When a (101)-oriented surface of nickelphosphide (trinickel phosphide) (spin-restricted) is calculated with r2SCAN meta-GGA, the surface formation energy is 1.89 J/m2. When Ta₄CN₃ (011̄5) in R3m, rhombohedral is calculated with r2SCAN meta-GGA, the surface formation energy is 2.34 J/m2. When the (120) surface of Al2SbAs in Pmn21 is calculated with r²SCAN+rVV10, the surface formation energy is 0.74 J/m2. We ran r2SCAN meta-GGA on Rh₃Ni₁₃Mg₆Si₇ (022̄1) in R3m, rhombohedral (spin-restricted) and found that its surface formation energy is 1.97 J/m2.